First-principles data

Q: What does r2SCAN give for Sr3MgNb2O9 (space group P-3c1) (species: CO2)?
A: The energy given off on taking up CO2 is 1.37 eV per molecule and the mass that the first step takes up as CO2 is 16.0 %.